Relaxed structures from a DFT study of these cases:
- a Ge dangling bond (backed by three O) with added F near the interface of GeO2 on Ge(110)
- a Ge dangling bond (backed by three O) near the interface of GeO2 on Ge(110)

They can include metastable forms and reference structures, such as a clean host or a free molecule. Learned potentials proposed many of the starting structures, and made any amorphous part.

A periodic cell (FGe127H4O71, charge -1), relaxed in r2SCAN:
203
Lattice="11.3532 0 0 0 12.0419 0 -0.2367 0.3268 27.2834" pbc="T T T"
Ge 2.78 2.11 0.668
Ge 8.474 6.133 0.721
Ge 1.343 0.131 0.832
Ge 2.625 6.169 0.755
Ge 2.669 10.072 0.778
Ge 8.397 10.126 0.773
Ge 7.082 0.132 0.888
Ge 8.648 1.966 0.926
Ge 7.243 3.998 0.857
Ge 1.324 4.076 0.863
Ge 1.195 8.138 1.028
Ge 7.059 8.116 1.015
Ge 4.249 2.121 2.692
Ge 4.237 6.104 2.71
Ge 5.588 0.073 2.811
Ge 5.717 4.1 2.807
Ge 9.875 6.108 2.806
Ge 4.169 10.101 2.794
Ge 9.816 10.144 2.814
Ge -0.006 0.048 2.892
Ge 9.992 2.09 2.932
Ge -0.011 4.127 2.917
Ge 5.635 8.116 2.974
Ge 11.229 8.144 3.03
Ge 2.819 2.101 4.747
Ge 7.017 0.088 4.825
Ge 2.84 6.104 4.788
Ge 8.466 6.101 4.846
Ge 2.814 10.102 4.849
Ge 8.448 10.139 4.849
Ge 1.416 0.068 4.872
Ge 8.466 2.088 4.854
Ge 1.414 4.112 4.886
Ge 7.046 4.1 4.866
Ge 1.392 8.1 4.93
Ge 7.05 8.111 4.961
Ge 5.627 0.093 6.84
Ge 4.203 2.095 6.803
Ge 4.227 6.109 6.84
Ge 9.891 10.117 6.843
Ge -0.034 0.084 6.861
Ge 9.897 2.091 6.855
Ge -0.034 4.103 6.873
Ge 5.636 4.097 6.866
Ge 9.888 6.1 6.873
Ge -0.043 8.104 6.908
Ge 4.227 10.109 6.859
Ge 5.648 8.107 6.965
Ge 2.776 2.093 8.821
Ge 7.07 12.127 8.823
Ge 8.49 2.095 8.863
Ge 1.37 4.113 8.883
Ge 7.064 4.096 8.866
Ge 2.802 6.109 8.855
Ge 8.492 6.101 8.918
Ge 1.366 8.096 8.906
Ge 2.787 10.106 8.853
Ge 8.48 10.108 8.862
Ge 1.365 12.118 8.876
Ge 7.064 8.095 8.976
Ge 4.208 2.086 10.815
Ge 5.624 4.095 10.845
Ge 4.241 10.091 10.828
Ge 5.626 12.118 10.794
Ge 9.91 2.125 10.869
Ge -0.035 4.132 10.9
Ge 4.211 6.096 10.882
Ge -0.022 8.099 10.931
Ge 9.895 10.085 10.864
Ge -0.065 12.116 10.882
Ge 9.855 6.11 10.989
Ge 5.651 8.09 11.01
Ge 7.157 12.121 12.69
Ge 2.758 2.062 12.8
Ge 8.456 2.127 12.836
Ge 1.399 12.07 12.844
Ge 1.356 4.086 12.917
Ge 6.943 4.104 12.899
Ge 2.813 6.095 12.912
Ge 1.44 8.125 12.919
Ge 2.899 10.13 12.851
Ge 8.482 10.064 12.86
Ge 8.423 6.085 13.053
Ge 7.001 8.113 13.121
Ge 5.865 0.254 14.697
Ge 4.17 2.005 14.792
Ge 9.861 1.973 14.832
Ge 9.882 10.035 14.846
Ge 4.37 10.355 14.844
Ge -0.082 12.013 14.794
Ge -0.12 4.024 14.908
Ge 5.432 4.106 14.891
Ge -0.07 8.049 14.857
Ge 4.148 6.229 15.014
Ge 9.859 6.068 15.105
Ge 5.53 8.253 15.248
O 6.761 3.791 16.034
O 7.031 0.34 16.08
H 8.971 10.039 16.073
O 3.112 10.626 16.058
O 3.134 1.551 16.169
O 1.071 3.783 16.222
O 2.955 6.225 16.341
O 0.834 8.214 16.388
O 0.769 11.893 16.351
O 8.955 6.429 16.554
Ge 8.45 1.242 16.691
Ge 2.457 12.086 16.749
O 6.106 8.228 16.942
H 6.257 11.504 17.243
Ge 2 7.326 17.305
O 10.253 4.517 17.582
O 5.53 10.967 17.626
O -0.147 1.846 17.775
Ge 0.294 3.521 17.787
Ge 6.915 3.706 17.779
O 9.213 12.067 17.757
O 7.971 2.34 17.978
O 2.923 8.559 18.11
Ge 6.057 9.434 18.247
Ge 9.184 5.764 18.309
O 7.478 5.205 18.395
O 5.391 3.233 18.521
O 1.237 6.346 18.539
O 2.703 12.175 18.465
Ge 10.4 0.723 18.839
O 9.495 7.432 18.934
O 7.648 9.506 18.952
O 1.429 3.628 19.094
O 3.768 5.302 19.404
O 0.088 11.512 19.473
Ge 2.029 5.179 19.587
O 5.049 9.14 19.647
Ge 3.345 8.896 19.771
F 9.542 5.118 19.946
Ge 8.333 8.228 19.933
Ge 1.784 11.692 19.863
Ge 4.785 3.992 19.966
O 9.871 1.718 20.166
O 7.038 7.13 20.375
O 2.388 10.175 20.466
O 6.16 4.41 20.948
O 3.145 7.605 20.914
O 3.685 3.083 20.962
O 1.953 0.845 21.121
O 1.508 5.401 21.232
O 7.561 0.637 21.298
O 8.828 8.993 21.453
O 4.694 0.497 21.618
Ge 8.996 1.573 21.642
Ge 6.751 5.921 21.566
Ge 3.36 1.603 21.81
Ge 1.978 6.896 21.98
O 8.523 3.138 22.173
O 0.551 7.877 22.19
O 6.277 10.368 22.216
Ge 6.245 12.12 22.294
O 5.391 6.559 22.502
O 8.063 5.726 22.719
Ge 7.745 9.538 22.725
O 10.066 0.973 22.887
O 0.037 10.53 22.996
O 2.901 1.901 23.475
Ge 8.609 4.251 23.485
O 2.701 6.47 23.517
Ge 0.251 8.908 23.555
O 8.557 10.764 23.65
Ge 10.122 11.502 23.715
O 7.255 8.29 23.829
O 6.4 0.763 23.906
Ge 5.77 7.385 23.974
O 10.212 4.495 24.149
O 4.582 3.907 24.339
O 10.146 8.392 24.417
O 4.465 8.437 24.532
Ge 3.08 3.093 24.74
O 1.579 8.744 24.717
O 7.476 3.793 24.751
O 1.768 4.261 24.815
Ge 2.05 7.056 25.014
H 4.001 12.27 24.968
O 0.215 2.135 25.156
Ge 0.081 3.891 25.238
Ge 5.946 4.496 25.249
O 6.087 6.23 25.239
Ge 5.472 12.198 25.278
O 10.495 11.638 25.409
O 0.45 6.382 25.468
O 6.009 10.54 25.603
Ge 10.447 7.457 25.869
Ge 4.776 9.361 25.993
Ge 10.866 1.039 26.343
O 3.249 2.298 26.301
O 9.076 6.54 26.408
O 3.095 6.759 26.378
O 3.387 10.268 26.549
O 5.942 1.014 26.725
O 9.341 1.836 26.751
H 9.04 10.413 26.814
O 5.702 4.117 26.931
O 11.111 4.236 26.941
O 5.4 8.302 27.213
O 10.929 8.536 27.159

A periodic cell (FGe127H4O71, charge -1), relaxed in r2SCAN:
203
Lattice="11.3532 0 0 0 12.0419 0 -0.2367 0.3268 27.2834" pbc="T T T"
O 5.568 7.986 0.012
Ge 2.804 2.094 0.682
Ge 8.455 6.125 0.742
Ge 1.343 0.13 0.826
Ge 2.635 6.171 0.765
Ge 2.657 10.07 0.792
Ge 8.387 10.115 0.768
Ge 7.08 0.122 0.894
Ge 8.653 1.955 0.91
Ge 7.247 3.982 0.861
Ge 1.363 4.063 0.895
Ge 1.191 8.131 1.036
Ge 7.041 8.109 1.031
Ge 4.264 2.108 2.705
Ge 4.247 6.1 2.715
Ge 5.601 0.063 2.829
Ge 5.725 4.091 2.815
Ge 9.873 6.103 2.815
Ge 4.172 10.098 2.801
Ge 9.812 10.139 2.81
Ge -0.007 0.045 2.886
Ge 9.994 2.086 2.923
Ge -0.005 4.123 2.929
Ge 5.634 8.114 2.998
Ge 11.222 8.139 3.035
Ge 2.819 2.097 4.747
Ge 7.023 0.085 4.837
Ge 8.469 2.087 4.849
Ge 2.839 6.1 4.785
Ge 2.812 10.102 4.85
Ge 1.413 0.066 4.87
Ge 1.414 4.109 4.898
Ge 7.047 4.096 4.872
Ge 8.466 6.097 4.851
Ge 1.393 8.099 4.928
Ge 8.452 10.137 4.852
Ge 7.056 8.11 4.973
Ge 5.624 0.095 6.843
Ge 4.199 2.095 6.802
Ge 9.897 2.092 6.849
Ge 4.224 6.111 6.836
Ge 9.893 10.118 6.843
Ge -0.036 0.086 6.859
Ge -0.035 4.103 6.881
Ge 5.632 4.097 6.865
Ge 9.891 6.102 6.869
Ge -0.042 8.106 6.905
Ge 4.224 10.111 6.86
Ge 5.644 8.11 6.968
Ge 2.77 2.096 8.818
Ge 2.796 6.114 8.845
Ge 7.067 12.132 8.822
Ge 8.487 2.097 8.853
Ge 1.367 4.116 8.892
Ge 7.063 4.099 8.859
Ge 8.488 6.106 8.903
Ge 1.364 8.103 8.902
Ge 2.782 10.115 8.851
Ge 8.477 10.114 8.86
Ge 1.359 12.123 8.874
Ge 7.062 8.101 8.973
Ge 4.204 2.092 10.806
Ge 5.617 4.1 10.831
Ge 4.233 10.106 10.825
Ge 5.625 12.125 10.791
Ge 9.903 2.126 10.859
Ge -0.046 4.132 10.908
Ge 4.204 6.099 10.865
Ge -0.031 8.117 10.922
Ge 9.887 10.101 10.865
Ge -0.061 12.124 10.886
Ge 9.854 6.122 10.963
Ge 5.634 8.103 10.995
Ge 7.141 12.131 12.697
Ge 2.777 2.074 12.804
Ge 8.449 2.133 12.82
Ge 1.41 12.084 12.849
Ge 1.351 4.082 12.925
Ge 6.932 4.101 12.883
Ge 2.788 6.102 12.878
Ge 1.455 8.152 12.89
Ge 8.475 10.077 12.866
Ge 2.916 10.15 12.863
Ge 8.367 6.113 12.979
Ge 6.965 8.144 13.107
Ge 5.855 0.261 14.71
Ge 4.18 2.03 14.804
Ge 9.84 1.956 14.821
Ge -0.032 8.084 14.83
Ge 9.886 10.047 14.849
Ge -0.072 12.025 14.796
Ge 11.18 4.014 14.886
Ge 5.431 4.144 14.873
Ge 9.897 6.101 14.913
Ge 4.356 10.374 14.888
Ge 4.111 6.23 14.955
Ge 5.485 8.238 15.224
O 6.769 4.014 16.043
O 7.028 0.363 16.084
O 3.068 1.629 16.143
H 9 10.038 16.095
O 3.084 10.696 16.076
O 2.935 6.187 16.295
O 0.84 4.044 16.351
O 0.799 8.152 16.407
O 0.74 11.966 16.376
O 9.061 6.444 16.46
Ge 8.454 1.246 16.696
Ge 2.429 12.16 16.765
O 6.065 8.097 16.913
H 6.336 11.4 17.201
Ge 2.011 7.281 17.294
O 5.595 10.838 17.511
O 11.071 1.935 17.773
Ge 6.888 3.755 17.769
O 9.183 12.097 17.799
O 7.97 2.415 17.912
Ge 0.203 3.586 17.918
Ge 9.112 5.879 18.116
O 2.981 8.495 18.073
Ge 6.062 9.317 18.209
O 10.204 4.567 18.374
O 2.687 0.224 18.474
O 5.368 3.264 18.473
O 7.522 5.217 18.473
O 1.256 6.331 18.547
O 7.688 9.283 18.842
Ge 10.32 0.813 18.915
O 1.488 3.605 19.08
O 9.467 7.159 19.252
O 3.787 5.32 19.401
O 0.074 11.643 19.517
Ge 2.054 5.164 19.599
O 5.051 9.154 19.624
Ge 3.344 8.884 19.744
Ge 1.783 11.74 19.876
Ge 4.771 3.98 19.958
Ge 8.244 8.14 20.042
O 9.723 1.851 20.153
O 2.336 10.16 20.358
O 6.907 7.12 20.491
O 3.64 3.093 20.928
O 6.184 4.361 20.881
O 3.167 7.632 20.936
O 2.046 0.795 21.193
O 1.521 5.41 21.23
O 7.763 0.477 21.358
O 8.784 9.003 21.463
O 4.852 0.638 21.59
Ge 6.736 5.826 21.64
Ge 3.439 1.619 21.841
Ge 9.011 1.737 21.755
Ge 1.988 6.903 21.987
F 10.014 3.474 22.081
O 0.551 7.865 22.182
O 6.26 10.399 22.276
Ge 6.365 12.171 22.319
O 8.202 5.546 22.524
O 5.391 6.366 22.639
O 7.875 2.69 22.703
O 10.172 0.937 22.819
Ge 7.715 9.551 22.763
O 0.025 10.49 22.987
Ge 8.69 4.09 23.425
O 2.97 1.922 23.497
O 2.698 6.462 23.523
Ge 0.232 8.88 23.562
O 8.585 10.697 23.729
Ge 10.125 11.503 23.685
O 7.241 8.206 23.76
O 6.42 0.709 23.978
Ge 5.742 7.357 24.026
O 4.623 3.927 24.38
O 10.131 4.558 24.371
O 10.143 8.323 24.416
O 4.452 8.454 24.53
O 1.567 8.718 24.715
Ge 3.124 3.113 24.77
O 7.584 4.053 24.879
O 1.794 4.264 24.862
Ge 2.047 7.038 25.028
H 3.987 12.2 24.98
O 0.238 2.139 25.159
Ge 0.091 3.895 25.271
Ge 5.988 4.542 25.29
Ge 5.457 12.144 25.301
O 5.993 6.294 25.37
O 10.518 11.633 25.385
O 0.47 6.358 25.533
O 6.004 10.492 25.668
Ge 10.45 7.425 25.886
Ge 4.743 9.334 26.024
Ge 10.879 1.029 26.318
O 3.266 2.283 26.319
O 3.103 6.778 26.393
O 9.068 6.556 26.454
O 3.346 10.246 26.553
O 5.877 0.965 26.768
O 9.347 1.802 26.751
H 9.04 10.399 26.816
O 5.69 4.115 26.966
O -0.199 4.191 26.997
O 10.943 8.536 27.154

A periodic cell (FGe127H4O71, charge -1), relaxed in r2SCAN:
203
Lattice="11.3532 0 0 0 12.0419 0 -0.2367 0.3268 27.2834" pbc="T T T"
Ge 7.285 3.858 0.404
Ge 2.79 2.111 0.725
Ge 8.424 6.041 0.701
Ge 2.651 6.161 0.792
Ge 2.666 10.079 0.832
Ge 8.359 10.077 0.797
Ge 1.351 0.135 0.859
Ge 8.64 1.883 0.932
Ge 1.322 4.075 0.883
Ge 7.05 0.083 0.955
Ge 7.037 8.05 1.037
Ge 1.208 8.132 1.055
Ge 4.289 2.167 2.728
Ge 5.862 4.075 2.684
Ge 4.277 6.019 2.733
Ge 9.823 6.079 2.803
Ge 4.171 10.08 2.831
Ge 9.801 10.124 2.821
Ge 11.318 0.041 2.896
Ge 5.552 0.067 2.861
Ge 9.966 2.084 2.946
Ge 11.32 4.12 2.928
Ge 5.609 8.077 2.993
Ge 11.196 8.111 3.03
Ge 2.811 2.091 4.745
Ge 7.015 0.08 4.842
Ge 2.836 6.086 4.78
Ge 1.403 0.06 4.872
Ge 8.444 2.094 4.872
Ge 1.403 4.1 4.893
Ge 6.996 4.083 4.862
Ge 8.443 6.065 4.862
Ge 1.373 8.073 4.928
Ge 2.784 10.083 4.857
Ge 8.431 10.121 4.857
Ge 7.043 8.088 4.965
Ge 5.611 0.085 6.845
Ge 4.189 2.09 6.806
Ge 4.213 6.096 6.84
Ge 9.881 10.107 6.845
Ge 9.889 2.082 6.855
Ge -0.044 4.094 6.878
Ge 5.627 4.088 6.879
Ge 9.878 6.09 6.869
Ge -0.056 8.092 6.91
Ge 4.212 10.098 6.858
Ge -0.048 12.117 6.861
Ge 5.632 8.096 6.962
Ge 2.765 2.086 8.822
Ge 7.058 12.123 8.823
Ge 8.478 2.09 8.856
Ge 1.363 4.108 8.888
Ge 7.051 4.09 8.875
Ge 2.791 6.105 8.852
Ge 8.479 6.094 8.905
Ge 1.357 8.093 8.906
Ge 2.775 10.104 8.851
Ge 8.467 10.104 8.861
Ge 1.354 12.113 8.874
Ge 7.054 8.09 8.968
Ge 4.2 2.083 10.812
Ge 5.613 4.09 10.85
Ge 4.235 10.094 10.818
Ge 5.622 12.117 10.796
Ge 9.902 2.12 10.854
Ge -0.048 4.128 10.904
Ge 4.201 6.091 10.875
Ge -0.035 8.108 10.929
Ge 9.884 10.093 10.864
Ge -0.066 12.117 10.885
Ge 9.848 6.114 10.964
Ge 5.634 8.092 10.994
Ge 7.146 12.125 12.699
Ge 2.774 2.068 12.81
Ge 8.449 2.13 12.813
Ge 2.913 10.139 12.849
Ge 1.413 12.074 12.843
Ge 1.352 4.08 12.92
Ge 6.928 4.095 12.903
Ge 2.792 6.098 12.895
Ge 1.451 8.142 12.902
Ge 8.48 10.071 12.867
Ge 8.365 6.104 12.981
Ge 6.97 8.14 13.106
Ge 5.854 0.262 14.704
Ge 9.865 1.945 14.792
Ge 4.178 2.029 14.811
Ge -0.034 8.069 14.847
Ge -0.06 12.006 14.791
Ge 11.191 4.013 14.881
Ge 5.428 4.142 14.895
Ge 9.89 6.088 14.915
Ge 9.886 10.036 14.854
Ge 4.354 10.372 14.861
Ge 4.123 6.239 14.975
Ge 5.5 8.252 15.224
O 7.016 0.381 16.097
O 6.753 4.014 16.085
H 8.999 10.039 16.101
O 3.084 10.68 16.059
O 3.091 1.617 16.171
O 0.872 4.053 16.338
O 2.98 6.212 16.347
O 0.769 8.11 16.445
O 0.743 11.969 16.382
O 9.041 6.404 16.466
Ge 8.475 1.239 16.655
Ge 2.439 12.141 16.758
O 6.081 8.155 16.923
H 6.312 11.454 17.216
Ge 2.027 7.3 17.32
O 5.582 10.908 17.581
O 11.127 1.956 17.793
Ge 6.938 3.727 17.794
O 9.208 12.096 17.772
O 8.065 2.422 17.889
Ge 0.263 3.611 17.916
Ge 9.139 5.87 18.127
O 2.95 8.558 18.091
Ge 6.059 9.369 18.22
O 10.276 4.597 18.393
O 7.575 5.17 18.532
O 2.694 12.216 18.473
O 5.476 3.167 18.573
O 1.333 6.343 18.61
Ge 10.36 0.801 18.865
O 7.684 9.34 18.872
O 1.558 3.61 19.07
O 9.47 7.183 19.237
O 3.888 5.268 19.409
O 0.063 11.597 19.482
Ge 2.15 5.154 19.611
O 5.053 9.171 19.637
Ge 3.345 8.906 19.762
Ge 1.766 11.716 19.863
Ge 4.84 3.928 20.01
Ge 8.238 8.153 20.023
O 9.752 1.787 20.17
O 6.904 7.103 20.418
O 2.346 10.173 20.419
O 3.178 7.628 20.925
O 3.718 3.029 20.973
O 6.208 4.357 20.994
O 1.942 0.844 21.137
O 7.514 0.608 21.335
O 1.7 5.336 21.274
F 10.358 4.702 21.46
O 8.767 8.957 21.488
Ge 6.68 5.896 21.642
O 4.667 0.445 21.677
Ge 8.957 1.516 21.685
Ge 3.351 1.572 21.85
Ge 2.055 6.865 22.013
O 0.568 7.763 22.192
O 6.263 10.345 22.279
Ge 6.219 12.096 22.369
O 8.438 2.979 22.466
O 5.336 6.514 22.568
O 8.086 5.712 22.675
O 10.149 0.849 22.759
Ge 9.285 4.455 22.773
Ge 7.724 9.516 22.801
O 0.018 10.432 22.903
O 2.862 1.884 23.493
Ge 0.255 8.84 23.527
O 2.746 6.472 23.569
O 8.572 10.745 23.681
Ge 10.169 11.436 23.688
O 7.222 8.225 23.839
O 6.394 0.761 23.961
Ge 5.686 7.404 24.022
O 10.204 4.598 24.231
O 4.534 3.883 24.4
O 10.153 8.348 24.397
O 4.428 8.525 24.534
O 1.589 8.743 24.681
Ge 3.033 3.057 24.777
O 1.746 4.248 24.83
H 3.991 12.281 24.991
O 0.126 2.138 25.117
Ge 2.058 7.071 25.053
Ge 0.065 3.889 25.265
O 5.932 6.285 25.3
Ge 5.454 12.217 25.343
O 10.623 11.582 25.354
Ge 5.652 4.585 25.54
O 0.469 6.4 25.519
O 5.999 10.556 25.638
O 7.243 3.914 25.816
Ge 10.463 7.484 25.899
Ge 4.75 9.392 26.036
Ge 10.9 0.986 26.329
O 3.175 2.236 26.319
O 9.083 6.615 26.439
O 3.107 6.776 26.407
O 3.358 10.296 26.581
O 5.876 1.007 26.815
O 9.33 1.613 26.802
H 9.005 10.4 26.838
O 11.097 4.207 26.964
O 10.996 8.607 27.127
O 5.231 4.427 27.255
O 5.352 8.326 27.252

A periodic cell (FGe127H4O71, charge -1), relaxed in r2SCAN:
203
Lattice="11.3532 0 0 0 12.0419 0 -0.2367 0.3268 27.2834" pbc="T T T"
Ge 2.813 2.061 0.686
Ge 8.493 6.091 0.711
Ge 2.72 10.016 0.737
Ge 1.385 0.076 0.833
Ge 2.658 6.137 0.756
Ge 8.42 10.092 0.766
Ge 7.106 0.096 0.882
Ge 8.667 1.937 0.908
Ge 1.375 4.037 0.892
Ge 7.252 3.965 0.881
Ge 1.222 8.102 1.026
Ge 7.083 8.08 0.995
Ge 4.281 2.091 2.702
Ge 4.266 6.083 2.71
Ge 5.62 0.044 2.813
Ge 5.739 4.076 2.831
Ge 9.898 6.083 2.796
Ge 4.203 10.07 2.773
Ge 9.836 10.118 2.81
Ge 10.014 2.062 2.917
Ge 0.012 4.101 2.926
Ge 0.019 12.06 2.886
Ge 5.669 8.09 2.966
Ge 11.251 8.12 3.025
Ge 2.838 2.081 4.745
Ge 7.041 0.07 4.827
Ge 8.49 2.07 4.846
Ge 2.859 6.089 4.781
Ge 8.49 6.085 4.836
Ge 2.838 10.085 4.828
Ge 8.469 10.121 4.847
Ge 1.436 4.095 4.892
Ge 7.071 4.083 4.877
Ge 1.413 8.086 4.924
Ge 1.436 12.09 4.868
Ge 7.074 8.094 4.957
Ge 5.644 0.086 6.837
Ge 4.218 2.086 6.799
Ge 9.916 2.083 6.846
Ge 4.242 6.102 6.834
Ge 4.243 10.103 6.846
Ge 9.908 10.109 6.841
Ge -0.016 4.096 6.877
Ge 5.651 4.089 6.864
Ge 9.909 6.095 6.857
Ge -0.025 8.099 6.901
Ge -0.018 12.117 6.856
Ge 5.662 8.101 6.956
Ge 2.786 2.092 8.812
Ge 2.812 6.113 8.845
Ge 2.799 10.113 8.838
Ge 7.084 12.129 8.821
Ge 8.506 2.095 8.852
Ge 1.383 4.115 8.891
Ge 7.079 4.096 8.858
Ge 8.503 6.105 8.891
Ge 1.38 8.102 8.898
Ge 8.491 10.11 8.858
Ge 1.374 12.119 8.873
Ge 7.075 8.099 8.967
Ge 4.217 2.093 10.801
Ge 5.627 4.103 10.825
Ge 4.244 10.11 10.815
Ge 5.64 12.128 10.792
Ge 9.92 2.131 10.859
Ge -0.03 4.14 10.909
Ge 4.218 6.106 10.868
Ge -0.014 8.118 10.921
Ge 9.899 10.1 10.865
Ge -0.053 12.123 10.884
Ge 9.865 6.128 10.951
Ge 5.648 8.111 10.994
Ge 7.157 12.143 12.702
Ge 2.767 2.071 12.783
Ge 8.459 2.149 12.817
Ge 1.368 4.093 12.929
Ge 6.942 4.117 12.872
Ge 2.816 6.111 12.895
Ge 1.467 8.153 12.895
Ge 8.491 10.089 12.872
Ge 2.927 10.155 12.855
Ge 1.407 12.081 12.852
Ge 8.373 6.13 12.96
Ge 6.974 8.162 13.114
Ge 5.859 0.3 14.707
Ge 4.166 2.049 14.773
Ge 9.837 1.981 14.827
Ge -0.034 8.083 14.829
Ge -0.076 12.048 14.809
Ge 11.179 4.038 14.876
Ge 5.434 4.142 14.854
Ge 9.884 6.106 14.9
Ge 9.898 10.058 14.862
Ge 4.366 10.403 14.88
Ge 4.147 6.25 14.983
Ge 5.504 8.278 15.256
O 6.744 3.844 16.019
O 3.038 10.727 16.009
O 7.002 0.443 16.105
O 3.086 1.655 16.14
H 9.002 10.048 16.102
O 2.962 6.194 16.311
O 0.794 4.13 16.37
O 9.015 6.378 16.419
O 0.806 8.144 16.399
O 0.734 12.042 16.394
Ge 8.434 1.322 16.712
Ge 2.436 12.187 16.752
O 6.087 8.196 16.947
H 6.257 11.508 17.2
Ge 2.015 7.283 17.297
O 5.516 10.927 17.477
O 11.013 2.025 17.76
Ge 6.848 3.77 17.77
O 9.156 12.156 17.81
Ge 0.138 3.683 17.933
O 7.997 2.483 17.962
Ge 9.016 5.934 18.134
O 2.963 8.518 18.069
Ge 6.025 9.44 18.225
O 7.371 5.334 18.317
O 10.142 4.647 18.421
O 5.349 3.267 18.504
O 2.71 12.252 18.462
O 1.27 6.332 18.554
Ge 10.338 0.852 18.881
O 7.623 9.508 18.91
O 9.391 7.395 19.01
O 1.435 3.624 19.087
O 3.795 5.318 19.422
O 0.071 11.652 19.442
Ge 2.068 5.159 19.6
O 4.995 9.278 19.623
Ge 3.313 8.912 19.742
Ge 1.769 11.746 19.845
Ge 4.81 4.011 20.008
Ge 8.217 8.256 19.993
O 9.835 1.829 20.232
O 2.279 10.168 20.366
O 6.882 7.309 20.56
F 8.58 5.401 20.684
O 3.663 3.089 20.947
O 6.227 4.34 20.912
O 3.161 7.646 20.919
O 1.975 0.839 21.145
O 1.525 5.403 21.23
O 7.592 0.618 21.324
O 8.829 9.059 21.444
Ge 7.02 5.807 21.519
O 4.728 0.524 21.594
Ge 8.988 1.588 21.724
Ge 3.385 1.612 21.817
Ge 2.013 6.892 21.979
O 0.573 7.853 22.191
O 6.274 10.367 22.229
Ge 6.256 12.115 22.305
O 8.445 3.072 22.391
O 5.497 6.358 22.471
Ge 7.73 9.52 22.75
O 10.116 0.924 22.881
O 0.048 10.492 23.008
O 7.915 5.67 23.088
O 2.928 1.883 23.486
O 2.721 6.424 23.508
Ge 0.271 8.872 23.564
Ge 8.602 4.204 23.692
O 8.558 10.738 23.682
Ge 10.13 11.46 23.725
O 7.251 8.268 23.841
O 6.392 0.744 23.923
Ge 5.825 7.239 23.903
O 10.262 4.428 24.209
O 4.652 3.824 24.381
O 10.172 8.345 24.427
O 4.512 8.325 24.488
O 1.61 8.707 24.712
Ge 3.134 3.049 24.77
O 1.83 4.228 24.868
O 7.537 3.723 25.018
Ge 2.095 7.024 25.01
H 3.999 12.209 24.974
O 0.289 2.088 25.189
Ge 0.144 3.843 25.282
Ge 5.97 4.465 25.329
O 6.065 6.197 25.296
Ge 5.471 12.138 25.281
O 10.518 11.599 25.418
O 0.498 6.346 25.485
O 6.024 10.481 25.575
Ge 10.483 7.406 25.872
Ge 4.811 9.265 25.931
O 3.281 2.234 26.324
Ge 10.907 0.992 26.352
O 9.119 6.478 26.414
O 3.129 6.734 26.386
O 3.416 10.178 26.507
O 5.929 0.948 26.738
O 9.389 1.807 26.754
H 9.077 10.388 26.818
O 5.656 4.117 27.017
O -0.193 4.193 26.98
O 5.407 8.278 27.229
O 10.951 8.491 27.166
